Compound, Symmetry, Theory, Result
Au3Ba2Si, Pmm2, GGA-PBEsol, crystal density 9.250 g/cm3; mean nearest-neighbour (NN) spacing 2.812 angstrom; a-axis length 4.485 angstrom; b lattice parameter 4.547 angstrom; c-axis lattice parameter 7.866 angstrom; average Si-site bond length (3 nearest neighbors) 2.463 angstrom
Si5C, P3m1, r²SCAN, crystal density 2.516 g/cm3; mean nearest-neighbour (NN) spacing 2.130 angstrom; a-axis length 3.597 angstrom; c-axis lattice parameter 8.976 angstrom; mean radius of the first coordination shell around the silicon site 2.243 angstrom
CaLa2TiO6, C2/m, HSE06, crystal density 5.674 g/cm3; mean nearest-neighbour (NN) spacing 2.069 angstrom; a-axis length 9.887 angstrom; b lattice parameter 5.708 angstrom; c-axis lattice parameter 5.753 angstrom; conventional unit cell angle β 123.7 °
InAl2Co5, I4/mmm, r²SCAN, crystal density 7.774 g/cm3; mean nearest-neighbour (NN) spacing 2.524 angstrom; a-axis length 5.841 angstrom; c-axis lattice parameter 5.803 angstrom; average distance from Al to its 8 nearest neighbors 2.524 angstrom; average distance from In to its 8 nearest neighbors 2.524 angstrom
Pd5SiP, P4/mmm, r²SCAN, crystal density 9.655 g/cm3; mean nearest-neighbour (NN) spacing 2.508 angstrom; a-axis length 3.883 angstrom; c-axis lattice parameter 6.742 angstrom; mean radius of the first coordination shell around the palladium site 2.706 angstrom
NiZr4Si, I422, r²SCAN, crystal density 6.611 g/cm3; mean nearest-neighbour (NN) spacing 2.750 angstrom; a-axis length 6.516 angstrom; c-axis lattice parameter 5.344 angstrom; average Si-site bond length (10 nearest neighbors) 2.766 angstrom
GaHg2CuSe2S2, P1, r²SCAN, crystal density 6.649 g/cm3; mean nearest-neighbour (NN) spacing 2.389 angstrom; a-axis length 5.793 angstrom; b lattice parameter 5.796 angstrom; c-axis lattice parameter 6.921 angstrom; average distance from Se to its 4 nearest neighbors 2.552 angstrom
ordered LaNi4Si0.5Ge0.5, Immm, r²SCAN, crystal density 8.184 g/cm3; mean nearest-neighbour (NN) spacing 2.470 angstrom; a-axis length 5.193 angstrom; b lattice parameter 7.974 angstrom; c-axis lattice parameter 8.312 angstrom; average distance from Si to its 8 nearest neighbors 2.400 angstrom